According to r2SCAN+U, YFe2AsF4 in C2 has a mass density of 4.17 g/cm^3.

At the r2SCAN level, hexagonal LuAgGa in No. 189 shows a mass density of 9.87 g/cm^3, a crystal binding energy relative to isolated atoms of 3.78 eV atom⁻¹ and a total density of states (TDOS) at E$_{F}$ of 0.26 per eV per atom.

As measured, AlPO4 (berlinite (α-quartz type), P3121) has a density of 2.618 g/cm³ (298 K, X-ray diffraction). According to r2SCAN, tetragonal AlPO$_{4}$ in No. 82 has a mass density of 1.69 g/cm^3, a formation energy with respect to competing phases of 22 meV per atom and a crystal binding energy relative to isolated atoms of 5.90 eV atom⁻¹.

According to r2SCAN, PuNi4Cd in F-43m has a mass density of 11.45 g/cm^3, a formation energy with respect to competing phases of -11 meV per atom, a crystal binding energy relative to isolated atoms of 4.04 eV atom⁻¹ and a total density of states (TDOS) at E$_{F}$ of 0.89 per eV per atom.

In the lab, Li2GeO3 (Cmc21) shows a density of 3.53 g/cm³ (orthorhombic). According to PBE, orthorhombic Li$_{2}$GeO$_{3}$ in No. 36 has a mass density of 3.38 g/cm^3, a formation energy with respect to competing phases of -40 meV per atom and a crystal binding energy relative to isolated atoms of 4.69 eV atom⁻¹.

At the r2SCAN level, tetragonal Cd$_{4}$SnBi$_{4}$ in No. 82 shows a mass density of 6.06 g/cm^3 and a crystal binding energy relative to isolated atoms of 1.72 eV atom⁻¹.

At the r2SCAN level, cubic LiHg in No. 227 shows a mass density of 9.31 g/cm^3, a formation energy with respect to competing phases of 46 meV per atom, a crystal binding energy relative to isolated atoms of 1.35 eV atom⁻¹ and a total density of states (TDOS) at E$_{F}$ of 0.30 per eV per atom.

According to r2SCAN+U, tetragonal BiFeO$_{4}$ in No. 109 has a mass density of 7.49 g/cm^3 and a formation energy with respect to competing phases of 43 meV per atom.

At the r2SCAN+D4 level, SbAsF6 in Pm shows a mass density of 3.99 g/cm^3 and a formation energy with respect to competing phases of 9 meV per atom.

At the r2SCAN level, Cs4IrO4 in C2/m shows a mass density of 5.86 g/cm^3, a formation energy with respect to competing phases of -72 meV per atom and a crystal binding energy relative to isolated atoms of 3.70 eV atom⁻¹.

According to PBE, Li2NiBN in P4/nmm has a mass density of 3.64 g/cm^3, a formation energy with respect to competing phases of 36 meV per atom, a crystal binding energy relative to isolated atoms of 4.46 eV atom⁻¹ and a total density of states (TDOS) at E$_{F}$ of 0.14 per eV per atom.

According to PBE, tetragonal Sc$_{2}$Ir$_{5}$GeB$_{2}$ in No. 127 has a mass density of 13.95 g/cm^3, a formation energy with respect to competing phases of -76 meV per atom, a crystal binding energy relative to isolated atoms of 6.89 eV atom⁻¹ and a total density of states (TDOS) at E$_{F}$ of 0.26 per eV per atom.

Experimentally, NaCl (Fm-3m) has a density of 2.17 g/cm³ (rock salt). According to LDA, halite (NaCl) has a mass density of 2.38 g/cm^3.

According to r2SCAN+U, K8Ni2Mo3O16 in P-1 has a mass density of 3.14 g/cm^3 and a formation energy with respect to competing phases of 46 meV per atom.

As measured, RhSbTe (pyrite type) has a density of 8.96 g/cm³ (298 K, X-ray density). According to r2SCAN, cubic RhSbTe in No. 198 has a mass density of 8.73 g/cm^3, a formation energy with respect to competing phases of -68 meV per atom and a crystal binding energy relative to isolated atoms of 3.97 eV atom⁻¹.

At the r2SCAN level, Rb2LiVO4 in I-4 shows a mass density of 3.73 g/cm^3 and a crystal binding energy relative to isolated atoms of 4.80 eV atom⁻¹.

At the r2SCAN level, D019 MoIr$_{3}$ shows a mass density of 19.42 g/cm^3, a formation energy with respect to competing phases of -68 meV per atom, a crystal binding energy relative to isolated atoms of 7.11 eV atom⁻¹ and a total density of states (TDOS) at E$_{F}$ of 0.53 per eV per atom.

According to r2SCAN, orthorhombic Mn$_{2}$PN$_{3}$ in No. 36 has a mass density of 4.61 g/cm^3, a formation energy with respect to competing phases of -149 meV per atom and a crystal binding energy relative to isolated atoms of 4.71 eV atom⁻¹.

According to r2SCAN, cubic Rh$_{2}$TaGa in No. 225 has a mass density of 12.73 g/cm^3, a crystal binding energy relative to isolated atoms of 6.01 eV atom⁻¹ and a total density of states (TDOS) at E$_{F}$ of 0.93 per eV per atom.

At the r2SCAN+rVV10 level, hexagonal TlAs$_{4}$O$_{6}$I in No. 191 shows a mass density of 5.46 g/cm^3, a formation energy with respect to competing phases of -3 meV per atom and a crystal binding energy relative to isolated atoms of 3.97 eV atom⁻¹.

At the r2SCAN level, triclinic Zn$_{2}$AlSn$_{7}$ in No. 2 shows a mass density of 5.53 g/cm^3, a formation energy with respect to competing phases of 38 meV per atom, a crystal binding energy relative to isolated atoms of 2.90 eV atom⁻¹ and a total density of states (TDOS) at E$_{F}$ of 0.13 per eV per atom.

Experimentally, TlGdTe2 (R-3m) has a density of 7.26 g/cm³ (α-NaFeO2 type, X-ray density). At the r2SCAN level, rhombohedral TlGdTe$_{2}$ in No. 166 shows a mass density of 7.21 g/cm^3, a formation energy with respect to competing phases of -60 meV per atom and a crystal binding energy relative to isolated atoms of 3.90 eV atom⁻¹.

Experimentally, Si (Fd-3m) has a cohesive energy of 450 kJ/mol (enthalpy of sublimation). Experimentally, Si (diamond cubic, Fd-3m) has a density of 2329 kg/m³, or 2.329 g/cm³ (298 K). At the r2SCAN level, bct5 Si in I4/mmm shows a mass density of 2.67 g/cm^3, a formation energy with respect to competing phases of 366 meV per atom, a crystal binding energy relative to isolated atoms of 4.30 eV atom⁻¹ and a total density of states (TDOS) at E$_{F}$ of 0.30 per eV per atom.

According to r2SCAN, Zr2Rh2In in P4/mbm has a mass density of 8.95 g/cm^3, a formation energy with respect to competing phases of 7 meV per atom, a crystal binding energy relative to isolated atoms of 5.72 eV atom⁻¹ and a total density of states (TDOS) at E$_{F}$ of 0.59 per eV per atom.